BiOI, atomically thin sheet, ε$_{biax}$ = +1.5% in plane
functional: LDA
electron affinity χ: 5.12 eV

Sn2SeTe, sheet, +1.2% biaxial strain in its plane
functional: LDA
electron affinity χ: 4.02 eV

SnGeS3, sheet, +1% biaxial strain in its plane
functional: r2SCAN
electron affinity χ: 3.64 eV

ZrSnSSe$_{3}$, atomically thin sheet, uniaxially strained in-plane by -1%, normal to a shortest lattice vector
functional: HSE06
electron affinity χ: 5.92 eV

GeBiSbTe4, 2D sheet
functional: r2SCAN
electron affinity χ: 4.19 eV

CdBr$_{2}$, atomically thin sheet
functional: HSE06@PBE
electron affinity χ: 3.64 eV

Ge$_{2}$Bi$_{2}$Se$_{5}$, atomically thin sheet
functional: LDA
electron affinity χ: 5.08 eV

In3Ga3Se4Te2, sheet
functional: PBEsol+D3(BJ)
remark: doubtful
electron affinity χ: 4.05 eV

Al$_{2}$Si$_{2}$P$_{3}$Br$_{3}$, atomically thin sheet
functional: HSE06
remark: doubtful
electron affinity χ: 3.33 eV

CdSnSeTe, atomically thin sheet, ε$_{biax}$ = +1% in plane
functional: PBEsol
remark: doubtful
electron affinity χ: 4.59 eV

SnInSbTe$_{4}$, atomically thin sheet
functional: TASK
remark: doubtful
electron affinity χ: 4.57 eV

Sn3TeSeS4, 2D sheet
functional: r2SCAN
remark: doubtful
electron affinity χ: 5.03 eV